First-principles data

Formula & Case & Method & Remark & Height above the adsorbate-free surface's top heavy atom [Å] \\
\hline
Ir(111) with a quarter monolayer of O adsorbed at fcc hollows in a (2×2) pattern & O atom (in C4O4W; bonded to C; O-C 1.17 Å) of reacted W(CO)6 (split into C4O4W (on Ir and O) and 2 × CO (on Ir)), adsorption density 0.98 nm⁻² & r2SCAN+rVV10 & other products may be lower & 1.7 \\
clean (0001) face of Al2O3 in the alpha phase & Cl atom (bonded to Ta; Cl-Ta 2.44 Å) of intact adsorbed TaCl5, adsorption density 0.73 nm⁻² & r2SCAN+rVV10 & - & 4.1 \\
Cu(111) (clean surface) & F atom (bonded to C; F-C 1.36 Å; one of 4 alike) of intact adsorbed hexafluorobutadiene, adsorption density 1.14 nm⁻² & r2SCAN+rVV10 & - & 2.9 \\
bare TiN(100) & N atom (bonded to 2 C and Hf, and to Ti of the surface; N-C 1.46 to 1.47 Å, N-Hf 2.20 Å, N-surface Ti 2.29 Å; one of 2 alike) of intact adsorbed Hf(NMe2)4, coverage 0.86 per nm² & r2SCAN+rVV10 & - & 2.3 \\
Ru(0001)-p(2×2)-O (θ = 1/4, hcp sites) & Cl atom (in Cl4Si2; bonded to Si, and to Ru of the surface; Cl-Si 2.21 Å, Cl-surface Ru 2.53 Å) of reacted Si2Cl6 (split into Cl4Si2 (on O and Ru) and 2 × Cl (on Ru)), adsorption density 0.99 nm⁻² & r2SCAN+rVV10 & other products may be lower & 1.3 \\
hydroxylated α-cristobalite SiO2(101) (single silanols, 4.9 OH/nm²) & N atom (in C12H31MoN4; bonded to 2 C and Mo; N-C 1.45 to 1.46 Å, N-Mo 1.96 Å) of the adsorbed product of the step O-H* + Mo(NtBu)2(NMe2)2 → O-Mo(NtBu)(NHtBu)(NMe2)2*, adsorption density 0.61 nm⁻² & r2SCAN+rVV10 & the product may have lower forms & 2.4 \\
bare Mo(110) & N atom (in C8H24N4Ta; bonded to 2 C and Ta, and to Mo of the surface; N-C 1.45 to 1.47 Å, N-Ta 2.35 Å, N-surface Mo 2.19 Å) of reacted Ta(NMe2)5 (split into C8H24N4Ta (on Mo) and C2H6N (on Mo)), coverage 0.89 per nm² & r2SCAN+rVV10 & other products may be lower & 2.3 \\
clean RuAl(110) surface & F atom (bonded to W, and to Al of the surface; F-W 2.05 Å, F-surface Al 1.89 Å; one of 2 alike) of intact adsorbed WF6, adsorption density 1.00 nm⁻² & r2SCAN+rVV10 & partly dissociated, with a bond stretched by over 18%; at best metastable, as a reacted form is lower & 2.0 \\
W(110) (clean surface) & C atom (bonded to 3 F and C; C-F 1.34 to 1.35 Å, C-C 1.51 Å) of intact adsorbed hexafluoroacetylacetone (enol), adsorption density 0.88 nm⁻² & r2SCAN+rVV10 & - & 3.2 \\
InGaZnO4 (amorphous, bare surface) & Cl atom (bonded to Ta; Cl-Ta 2.32 Å) of intact adsorbed TaCl5, adsorption density 0.86 nm⁻² & r2SCAN+rVV10 & one small patch, and a learned potential made the glass; partly dissociated, with a bond stretched by over 18%; a bond of the surface opens & 3.2 \\
bare rutile TiO2(110) & N atom (in C6H18HfN3; bonded to 2 C and Hf; N-C 1.45 to 1.47 Å, N-Hf 2.07 Å) of the adsorbed product of the step Hf(NMe2)4 → Hf(NMe2)3* + NMe2*, coverage 0.87 per nm² & r2SCAN+rVV10 & the product may have lower forms & 1.5 \\
bare NiSi (010) substrate (Pnma axes, b < a, c) & Si atom (bonded to 2 H and 2 N, and to 2 Ni of the surface) of intact adsorbed SiH2(NMe2)2, adsorption density 0.89 nm⁻² & r2SCAN+rVV10 & the thin slab distorts; the surface is metastable, as it has a lower form & 2.0 \\
a-Si3N4 with 4.3 NH2 sites and 4.3 NH sites per nm² of surface & Cl atom (bonded to Si; Cl-Si 2.20 Å; one of 2 alike) of intact adsorbed Si2Cl6, adsorption density 0.86 nm⁻² & r2SCAN+rVV10 & one small patch, and a learned potential made the glass; the surface is metastable, as it has a lower form & 1.8 \\
bare Si(100) in the p(2×2) buckled-dimer reconstruction & Cl atom (in Cl2MoO; bonded to Mo; Cl-Mo 2.23 Å) of reacted MoOCl4 (split into Cl2MoO (on Si) and 2 × Cl (on Si)), adsorption density 0.85 nm⁻² & r2SCAN+rVV10 & other products may be lower & 3.2 \\
clean NiAl(110) surface & F atom (bonded to Mo, and to Al of the surface; F-Mo 2.21 Å, F-surface Al 1.78 Å; one of 2 alike) of intact adsorbed MoF6, adsorption density 1.08 nm⁻² & r2SCAN+rVV10 & partly dissociated, with a bond stretched by over 18% & 1.8 \\
bare Rh(111) & N atom (in C8H24N4Ta; bonded to 2 C and Ta; N-C 1.44 Å, N-Ta 2.06 Å) of reacted Ta(NMe2)5 (split into C8H24N4Ta (on Rh) and C2H6N (on Rh)), coverage 1.01 per nm² & r2SCAN+rVV10 & other products may be lower & 4.3 \\